At the rev-vdW-DF2 level, the reaction CH3CH2C(O)CHCCHCHCH* + O* → CH3CHC(O)CHCCHCHCH* + OH* on Ru(0001) (remark: the barrier may be too low, as DFT didn't follow the whole path) shows a C-H distance in the transition state (breaking bond) of 1.58 Å, a H-O distance in the transition state (forming bond) of 1.11 Å, a magnitude of the transition state's imaginary frequency (rigid slab) of 543 cm-1, a net Bader charge on the adsorbate in the transition state of -1.82 e and a zero-point correction to the forward barrier of -0.13 eV. According to rev-vdW-DF2, *CH3CH2C(O)CHCHCCHCH → *CH3CH2C(O)CCHCCHCH + *H over Mo(110) has a C-H distance in the transition state (breaking bond) of 1.60 Å, a magnitude of the transition state's imaginary frequency (rigid slab) of 968 cm-1, a net Bader charge on the adsorbate in the transition state of -2.46 e and a zero-point correction to the forward barrier of -0.13 eV. At the rev-vdW-DF2 level, the reaction Rh(MeCp)(chd)* + O* → Rh(cyclo[CH2CHCHCHCHCH])(MeCp)* + OH* on Rh(111) (chd: 1,3-cyclohexadiene) shows a C-H distance in the transition state (breaking bond) of 1.31 Å, a H-O distance in the transition state (forming bond) of 1.32 Å, a magnitude of the transition state's imaginary frequency (rigid slab) of 1147 cm-1, a net Bader charge on the adsorbate in the transition state of -0.39 e and a zero-point correction to the forward barrier of -0.13 eV. According to rev-vdW-DF2, *CH4 → *CH3 + *H over Ir(211) has a C-H distance in the transition state (breaking bond) of 1.43 Å, a magnitude of the transition state's imaginary frequency (rigid slab) of 819 cm-1, a net Bader charge on the adsorbate in the transition state of 0.02 e and a zero-point correction to the forward barrier of -0.10 eV.